orthorhombic iridium monosilicide(0 1 1) surface
functional: DFT-r2SCAN
surface energy: 1.67 J/m^2

La3Mg4Sb5O21 (space group C2), (100) surface
functional: DFT-r2SCAN
surface energy: 1.21 J/m^2

boron oxide(1 1 1) surface (space group Cc)
functional: DFT-r2SCAN
surface energy: 0.73 J/m^2
experiment: B2O3 (phase not stated): mean surface energy 0.096 J/m² (solid)

CoRhAs (space group Pnma), (210) surface
functional: DFT-PBEsol
surface energy: 1.46 J/m^2